Calculated properties

Crystal & Symmetry & Case & measured & Functional & Result \\
\hline
CdSc₂S₄ & #227 & - & - & r2SCAN+rVV10 & crystal density 3.55 g/cc; ΔE vs. competing phases -22 meV/atom; cohesion energy 4.98 eV per atom \\
CaLaCdPb & #216 & - & - & r²SCAN & crystal density 6.88 g/cc; ΔE vs. competing phases 72 meV/atom; cohesion energy 3.05 eV per atom; Fermi-level density of states 0.85 per eV per atom \\
Rb₈Gd₂O₇ & #14 & - & - & r²SCAN & crystal density 4.30 g/cc; ΔE vs. competing phases 3 meV/atom; cohesion energy 3.90 eV per atom \\
Ni4B3 & C2/c & - & density 7.43 g/cm³ (monoclinic, theoretical density) & PBE & crystal density 7.41 g/cc; ΔE vs. competing phases -16 meV/atom; cohesion energy 5.68 eV per atom; Fermi-level density of states 0.43 per eV per atom \\
UPtAs & #186 & - & - & r²SCAN & crystal density 13.35 g/cc; ΔE vs. competing phases 13 meV/atom; cohesion energy 5.67 eV per atom; Fermi-level density of states 0.53 per eV per atom \\
K3BaRhO5 & P1 & - & - & r²SCAN & crystal density 4.16 g/cc; ΔE vs. competing phases 75 meV/atom; cohesion energy 3.96 eV per atom \\
Na₂AgBi & #194 & - & - & r²SCAN & crystal density 5.57 g/cc; ΔE vs. competing phases 30 meV/atom; cohesion energy 2.16 eV per atom; Fermi-level density of states 0.019 per eV per atom \\
Mn6SiBC2 & Amm2 & - & - & r²SCAN & crystal density 6.37 g/cc; ΔE vs. competing phases 36 meV/atom; cohesion energy 4.74 eV per atom; Fermi-level density of states 0.30 per eV per atom \\
1T-CrTe₂ & #164 & - & - & PBE & crystal density 6.46 g/cc; ΔE vs. competing phases -10 meV/atom; cohesion energy 3.17 eV per atom; Fermi-level density of states 0.51 per eV per atom \\
Li2MnOSe & Imma & - & - & r²SCAN & crystal density 4.13 g/cc; ΔE vs. competing phases -5 meV/atom; cohesion energy 3.97 eV per atom \\
Sr₂Fe₃O₆Br & #42 & - & - & r²SCAN & crystal density 3.83 g/cc; cohesion energy 5.18 eV per atom \\
Li2CrTcO4 & Cm & - & - & r2SCAN+rVV10 & crystal density 5.34 g/cc; ΔE vs. competing phases 92 meV/atom; cohesion energy 5.20 eV per atom \\
LuCo2InO6 & P21/m & no spin & - & r²SCAN & crystal density 8.49 g/cc; cohesion energy 5.37 eV per atom \\
BeF2 & Fd-3m & - & cohesive energy 359.4 kcal/mol (β-cristobalite); BeF2 (amorphous): density 1.986 g/cm³ (298 K) & r²SCAN & crystal density 1.73 g/cc; ΔE vs. competing phases 22 meV/atom; cohesion energy 5.33 eV per atom \\
LiGaSnF₆ & #8 & - & - & r²SCAN & crystal density 4.24 g/cc; cohesion energy 4.20 eV per atom \\
antiperovskite Lu₃InN & #221 & - & - & PBEsol & crystal density 11.02 g/cc; Fermi-level density of states 0.36 per eV per atom \\